Calculations on an O vacancy near the interface of monoclinic HfO2(001) on amorphous SiO2 (0.6 Å into the amorphous SiO2 from interface 2, at a site bonded to 1 Hf + 1 Si) with HSE (remark: one site in one model; one charge is only metastable; this method missed its lab check) yield a vertical level above the valence band of monoclinic HfO2, charge -2 to -1 of 4.87 eV, a lattice relaxation energy following the vertical -2 → -1 transition of 0.94 eV and a ΔQ between the relaxed geometries of charge states -1 and -2 of 2.5 amu^½ Å.